Simulation summary

LaVN2 [P3121, trigonal], (10-10) slab, 6.4 Å film by HSE12s → calculated energy gap 0.00 eV
CaZrNi2Sb2 [R3m, rhombohedral], (11-20) slab, 6.5 Å film by PBEsol (remark: doubtful: the gap is so narrow that the bands may be crossed or inverted) → calculated energy gap 0.08 eV
YZr2Ga [Cmcm], (110) surface, 8.3 Å film by HSE12s → calculated energy gap 0.00 eV
Li3PSe4 [I-42m, tetragonal] by HSE06 → calculated energy gap 3.02 eV
RaSnF6 [R-3, rhombohedral], (11-20) slab, 11.3 Å film by HISS+SOC → calculated energy gap 8.58 eV
NbRhNi [Amm2, orthorhombic], (100) slab, 9.6 Å film by HSE06 → calculated energy gap 0.00 eV
InHBr [C2/m, monoclinic] by HSE03 → calculated energy gap 2.34 eV
Ag2CuSnSe4 [I-4, tetragonal], (100) slab, 5.9 Å film by r2SCAN → calculated energy gap 0.00 eV